Simulation summary

r2SCAN+rVV10 run on a-GeAsSbS (atomic ratio Ge:As:Sb:S = 21:14:27:38) (remark: a learned potential made the glass) finished: volumetric mass density = 4.38 g/cm3
r2SCAN+rVV10 run on a-Ta–Mg–O (21.6 at.% Ta, 12.2 at.% Mg and 66.2 at.% O) (remark: a learned potential made the glass) finished: mass per unit volume = 6.829 g/cm3, elastic modulus (E) = 102.660 GPa, ⟨CN_cation⟩ = 5.490, average bond length = 1.992 Å, formation energy E_f = -3.039 eV atom⁻¹
r2SCAN+rVV10 run on amorphous Ge39Ba37Si24 oxide (remark: a learned potential made the glass) finished: volumetric mass density = 4.40 g/cm3
r2SCAN+rVV10 run on a-Zn–In–O (35.8 at.% Zn, 11.3 at.% In and 52.8 at.% O) (remark: a learned potential made the glass) finished: mass per unit volume = 6.048 g/cm3, elastic modulus (E) = 99.531 GPa, ⟨CN_cation⟩ = 4.433, average bond length = 2.032 Å, formation energy E_f = -1.600 eV atom⁻¹
r2SCAN+rVV10 run on a-Zr–Ti–Al–O (28.6 at.% Zr, 3 at.% Ti, 2 at.% Al and 66.3 at.% O) (remark: a learned potential made the glass) finished: mass per unit volume = 5.323 g/cm3, elastic modulus (E) = 145.579 GPa, ⟨CN_cation⟩ = 6.465, average bond length = 2.108 Å, formation energy E_f = -3.608 eV atom⁻¹
r2SCAN+rVV10 run on a-In–Ga–Zn–O (17.8 at.% In, 16.6 at.% Ga, 7 at.% Zn and 58.6 at.% O) (remark: a learned potential made the glass) finished: volumetric mass density = 6.05 g/cm3
r2SCAN+rVV10 run on a-Ti–Ta–Zr–O (15.9 at.% Ti, 9.5 at.% Ta, 6.3 at.% Zr and 68.3 at.% O) (remark: a learned potential made the glass) finished: volumetric mass density = 5.62 g/cm3
r2SCAN+rVV10 run on a-Si–Al–O–N (23.8 at.% Si, 15.8 at.% Al, 38.7 at.% O and 21.7 at.% N) (remark: a learned potential made the glass) finished: mass per unit volume = 2.828 g/cm3, elastic modulus (E) = 147.565 GPa, ⟨CN_cation⟩ = 4.171, average bond length = 1.747 Å, formation energy E_f = -2.285 eV atom⁻¹
r2SCAN+rVV10 run on amorphous Ta61Al19Nb12Si8 oxide (remark: a learned potential made the glass) finished: volumetric mass density = 6.11 g/cm3
r2SCAN+rVV10 run on a-Si–Al–O–N (22.6 at.% Si, 16.3 at.% Al, 44 at.% O and 17.1 at.% N) (remark: a learned potential made the glass) finished: mass per unit volume = 2.870 g/cm3, elastic modulus (E) = 142.130 GPa, ⟨CN_cation⟩ = 4.162, average bond length = 1.736 Å, formation energy E_f = -2.444 eV atom⁻¹
r2SCAN+rVV10 run on a-Sn–In–W–O (22.3 at.% Sn, 9.9 at.% In, 2.1 at.% W and 65.7 at.% O) (remark: a learned potential made the glass) finished: volumetric mass density = 6.77 g/cm3
r2SCAN+rVV10 run on a-Si–Zn–O (30.1 at.% Si, 4.9 at.% Zn and 65 at.% O) (remark: a learned potential made the glass) finished: volumetric mass density = 2.51 g/cm3
r2SCAN+rVV10 run on a-Zn–Ga–O (37.5 at.% Zn, 10 at.% Ga and 52.5 at.% O) (remark: a learned potential made the glass) finished: volumetric mass density = 5.33 g/cm3
r2SCAN+rVV10 run on a-GeAsS (atomic ratio Ge:As:S = 18:32:50) (remark: a learned potential made the glass) finished: volumetric mass density = 3.32 g/cm3
r2SCAN+rVV10 run on a-GeAsSbSe (atomic ratio Ge:As:Sb:Se = 31:11:16:42) (remark: a learned potential made the glass) finished: mass per unit volume = 4.962 g/cm3, elastic modulus (E) = 28.085 GPa, ⟨CN⟩ = 2.943, average bond length = 2.528 Å, formation energy E_f = -0.084 eV atom⁻¹
r2SCAN+rVV10 run on a-Ta–Nb–Hf–Al–O (13.4 at.% Ta, 9.3 at.% Nb, 5.4 at.% Hf, 1.8 at.% Al and 70.1 at.% O) (remark: a learned potential made the glass) finished: mass per unit volume = 6.583 g/cm3, elastic modulus (E) = 93.357 GPa, ⟨CN_cation⟩ = 5.699, average bond length = 1.985 Å, formation energy E_f = -3.088 eV atom⁻¹